Q: What does r2SCAN on r2SCAN+rVV10 geometries give for a Cl atom (bonded to 2 Hf of the surface) of reacted SiCl4 (split into Cl3Si (on Hf and O) and Cl (on Hf)) on clean m-HfO2(001) (adsorbed at a surface density of 0.95 × 10¹⁴ per cm²) (remark: the surface is metastable, as it has a lower form; includes a rearrangement of the slab; other products may be lower)?
A: The Bader charge of Cl (ground state) is -0.70 e, the Bader charge of Cl (with the core hole, counting its charge) is 0.03 e and the adsorbate's gain of Bader electrons with the core hole (which overstates the charge transfer) is 0.21.